TM run on trigonal NiCoMo (11-20) surface (P3m1), film thickness 3.9 Å finished: net magnetization = 0.54 μB/atom